We ran r²SCAN on the recoil ejection of SiH2 from the surface of Si(110) with one H on every top Si atom and 1.6 per nm² of further H added (whole SiH2 group kicked along the outward surface normal, 2 Si–Si bonds to the surface, group's Si atom 1.30 Å below the topmost atom, 1.25 nm² cell, 0 K) and found that its mean length of its Si-Si bonds to the surface before the kick is 2.37 Å, its average length of the Si-H bonds within the group before the kick is 1.49 Å and its net Bader charge on the group before the kick is 0.09 e.